Formula  Space group  System  Functional  Remark  E<sub>em</sub>^vert (e⁻ capture, initial q = +1) [eV]  Vertical optical ionization energy, electron to the conduction band, initial charge state 0 [eV]  Vertical emission energy for radiative hole capture at charge state 0 [eV]  Vertical absorption energy for exciting a valence band electron to the defect at charge +1 [eV]
alpha-quartz SiO2  P3221  P on Si's site next to Sn on Si's site, net spin 0 μB at charge +1 and 1 μB at charge 0  DFT-r2SCAN  such energies were too low in their lab check  1.07  4.71  1.90  5.54